MgHg2S3 in Immm by TASK -> theoretical electronic band gap 0.00 eV
In2TaAsO8 in Cmmm by SevenNet-l3i5 (machine-learned potential) -> enthalpy of formation -1.76 eV atom⁻¹
Si2STeSe2 in Cm by r2SCAN+rVV10 -> electron effective mass m* 0.67 m_e
Ga2Al4P3As3 in Pmm2, No. 25 by revTPSS (remark: doubtful) -> electron effective mass m* 0.32 m_e
Sr2Bi3 in Immm, No. 71 by PET-OMat-S (machine-learned potential) -> GH 12.87 GPa, E_Hill 34.28 GPa, Hill-averaged Poisson ratio 0.332, polycrystalline P-wave velocity 2.636 km/s, polycrystalline transverse sound velocity 1.322 km/s, Debye temperature derived from elastic moduli 133.5 K
NbPd3Zn2 in P4/mmm by HSE06 hybrid DFT -> electronic density of states near the Fermi level (within about 0.2 eV) 0.309 states/eV per atom
ScZrBi in I4/mmm, No. 139 by HSE06 hybrid DFT -> theoretical electronic band gap 0.00 eV
LaS2 in C2/m, No. 12 by HSE12 -> lowest optical phonon frequency at Γ (imaginary shown as negative) 71.75 cm-1
CdHgZn2Se4 in P-42m, No. 111 by r2SCAN meta-GGA -> theoretical electronic band gap 0.79 eV
Zr4GaC2P in P-6m2, No. 187 by HSE06 hybrid DFT -> enthalpy of formation -1.06 eV atom⁻¹
BaY2ZnSe5 in I4/mcm, No. 140 by r2SCAN meta-GGA -> electron effective mass m* 0.43 m_e
La2AgIn3 in P3m1, at 1.5 GPa by SCAN -> electronic density of states near the Fermi level (within about 0.2 eV) 0.148 states/eV per atom